Computed values

## ilmenite TiCdO3, gap: G0W0, wavelength: 633, pitch: 285, height: 316
r2SCAN with the gap of G0W0 from r2SCAN, with independent particles results
film n at 633 nm: 2.21
k (film, λ = 633 nm): 0.00

## Cd3BeTe4 in P-43m, gap: HSE06, wavelength: 633, pitch: 285, height: 260
r2SCAN+rVV10 with the gap of HSE06, with independent particles results
film n at 633 nm: 2.96
k (film, λ = 633 nm): 0.00